Calculated properties

* (H3O)8NiSn3(Cl2)Cl22·32H2O (space group P1, no. 1): r2SCAN+rVV10 (remark: the magnetic order is undecided) maximum atomic magnetic moment μ_max 1.58 Bohr magnetons, magnetization 0.01 T
* Th2CAs (space group P63/mmc): r2SCAN+rVV10 modulus of rigidity 61 GPa, E-modulus 156 GPa
* Ta3Ni11Te2 (space group I4/mmm, no. 139), (001)-oriented surface, NSP calculation: r2SCAN vacuum work function 4.19 eV
* MgPt7 (space group Fm-3m, no. 225): r2SCAN mean atomic volume 15.2 Å^3/atom